DFT results

tetragonal SnGe (#119), at p = 2 GPa by PBEsol => calculated band gap 0.00 eV
orthorhombic MgHg$_2$ZnTe$_4$ (#25) by MACE-MPA-0 (machine-learned potential) => lowest optical phonon frequency at Γ (imaginary shown as negative) 23.56 1/cm
orthorhombic FeNiB$_2$ (#26) by LAK (remark: doubtful) => DOS near E$_F$ (about ±0.2 eV) 0.140 states/eV per atom
rock-salt GeS by PBEsol => modulus of rigidity (Hill average) 54.26 GPa, isotropic Young's modulus in the Voigt–Reuss–Hill (VRH) scheme 130.5 GPa, elastic stiffness c11 203.0 GPa, elastic stiffness c12 8.21 GPa, elastic stiffness c44 35.90 GPa
delta-WN by revPBE => DOS near E$_F$ (about ±0.2 eV) 0.509 states/eV per atom, ⟨v$_F$⟩ 7.110 10⁵ m/s
tetragonal Sr$_2$HfSnO$_6$ (#123) by PBE => average volume per atom 14.0 Å³ per atom
orthorhombic In$_2$GaAlN$_4$ (#40) by B3LYP => calculated band gap 2.39 eV
tetragonal Mn$_2$GaAlGe$_2$ (#99), ε$_{biax}$ = -2.4% in the (110) plane, all other strains zero by PBEsol => average distance from each atom to its closest neighbor 2.452 Å, minimum first-shell coordination distance d$_{min}$ of Ge 2.440 Å, maximum distance from Ge to its first-shell neighbors 2.743 Å
SnSi2Ge3 (Cc) by PET-MAD-S 1.6 (machine-learned potential) => lowest optical phonon frequency at Γ (imaginary shown as negative) 60.80 1/cm
tetragonal BaTi$_2$Sb$_2$S (#123), uniaxial strain ε = +1.6% along [001] by LDA => magnetic moment 0.00 μ_B/atom
tetragonal In$_2$AsBi (#115) by LDA => DOS near E$_F$ (about ±0.2 eV) 0.410 states/eV per atom, ⟨v$_F$⟩ 9.878 10⁵ m/s
monoclinic RhPtCo$_3$Al$_{10}$ (#6), +2.25% isotropic strain within the (001) plane by PBEsol => average volume per atom 16.0 Å³ per atom
W3MoS4Se4 (Pm), +0.75% uniaxial strain along [010] by PBE+D3(BJ) => maximum distance from Se to its first-shell neighbors 2.541 Å, ⟨ε$_⊥$⟩ -0.128 %
CoCuAl2 (P4/mmm), at 4 GPa by SevenNet-l3i5 (machine-learned potential) (remark: doubtful: it relaxed to a cell whose proportions differ from the given one's by over 8%) => average volume per atom 12.5 Å³ per atom
tetragonal MgScSe$_2$I (#119) by GLLB-SC => harmonic mean of the directional hole effective masses 1.431 mₑ
hexagonal Bi$_2$InGaO$_6$ (#187) by PBE => average distance from each atom to its closest neighbor 2.118 Å, lattice constant a 3.716 Å, c 12.44 Å, mean bond length between the Bi site and its 6 nearest neighbours 2.409 Å
monoclinic Bi$_3$Fe$_2$CoO$_9$ (#12) by r2SCAN => calculated k-mesh bandgap (can be wider than the actual bandgap, values under 0.1 eV given as 0) 0.87 eV
rhombohedral CuSbC$_2$O$_6$ (#148), at p = 1.5 GPa by PBEsol => harmonic mean of the directional hole effective masses 2.412 mₑ
orthorhombic TiSi$_2$O$_6$ (#21) by r2SCAN => D$_{calc}$ 2.364 g/cm3, average distance from each atom to its closest neighbor 1.636 Å, lattice constant a 5.134 Å, lattice constant b 9.416 Å, c 5.812 Å, mean bond length between the Ti site and its 4 nearest neighbours 1.804 Å
rhombohedral ScInN$_2$ (#166) by PBE => bulk modulus K 174 GPa
Li6V7O14 (P-1) by PBE+U => formation enthalpy -2.48 eV atom⁻¹
Li4CdGeO4 (C2/m) by revTPSS => DOS near E$_F$ (about ±0.2 eV) 0.194 states/eV per atom
trigonal TaSiC$_2$ (#156) by PBE => DOS near E$_F$ (about ±0.2 eV) 0.489 states/eV per atom, ⟨v$_F$⟩ 3.261 10⁵ m/s
Na3CuI4 (R-3m), at 2 GPa by HSEsol => calculated smallest valence-to-conduction band gap at the same k-point 3.469 eV